Calculated properties

compound  space group  case  functional  remark  result
tetragonal GaIn₂STe₂  P4mm  -  r²SCAN+D3(BJ)  -  reflectance (589 nm) 30.93 %; index of refraction at 589 nm 2.705; 589 nm extinction coefficient 1.393; index of refraction at 193 nm 1.233; 193 nm extinction coefficient 2.082
orthorhombic Au₆GaZn  Pmmm  -  DFT-PBEsol  doubtful  reflectance (589 nm) 76.85 %; 589 nm extinction coefficient 3.738; index of refraction at 193 nm 1.606
orthorhombic FeLu₃O₆  Cmc2₁  keeping the La₃FeO₆ lattice  DFT-PBEsol  -  reflectance (589 nm) 17.85 %; index of refraction at 589 nm 2.463; 589 nm extinction coefficient 0.023; index of refraction at 193 nm 2.309; 193 nm extinction coefficient 1.034
Ca2HfNbSe6  P4/mmm  -  DFT-PBEsol  -  reflectance (589 nm) 36.60 %; index of refraction at 589 nm 2.464; 589 nm extinction coefficient 1.883; index of refraction at 193 nm 1.652; 193 nm extinction coefficient 1.711
La2PdAs2  P63/mmc  -  AM05  -  reflectance (589 nm) 40.52 %; index of refraction at 589 nm 3.554; 589 nm extinction coefficient 1.778; index of refraction at 193 nm 1.570; 193 nm extinction coefficient 2.241
TiCoSi  Pnma  +2% uniaxial strain along [100], other dimensions held  DFT-PBEsol  -  reflectance (589 nm) 57.25 %; index of refraction at 589 nm 3.612; 589 nm extinction coefficient 3.539; index of refraction at 193 nm 1.806; 193 nm extinction coefficient 1.834
tetragonal ordered Ta₀.₅Nb₀.₅Rh₃  P4/mmm  under biaxial strain of -3% in the (001) plane  DFT-r2SCAN  -  reflectance (589 nm) 62.65 %; index of refraction at 589 nm 5.093; 589 nm extinction coefficient 4.173; index of refraction at 193 nm 0.867; 193 nm extinction coefficient 2.519
tetragonal Ga₂HfNb₂Zr  P4/nmm  -  DFT-PBEsol  -  reflectance (589 nm) 51.26 %; index of refraction at 589 nm 3.125; 589 nm extinction coefficient 2.938; index of refraction at 193 nm 1.928; 193 nm extinction coefficient 2.173
Si2PN3  P21  -  G0W0+BSE  -  reflectance (589 nm) 21.55 %; index of refraction at 589 nm 2.733
monoclinic Cd₅Pd₄  C2/m  -  DFT-r2SCAN  -  reflectance (589 nm) 64.21 %; index of refraction at 589 nm 1.273; 589 nm extinction coefficient 3.010; index of refraction at 193 nm 1.059; 193 nm extinction coefficient 1.587
UCo2Si2  P4/nmm  -  DFT-r2SCAN  doubtful: the cell isn't fully relaxed  reflectance (589 nm) 53.87 %; index of refraction at 589 nm 3.387; 589 nm extinction coefficient 3.181; index of refraction at 193 nm 2.143; 193 nm extinction coefficient 1.878
orthorhombic AlB₃N₃P  Amm2  -  SCAN  doubtful  reflectance (589 nm) 10.46 %; index of refraction at 589 nm 1.888; 589 nm extinction coefficient 0.308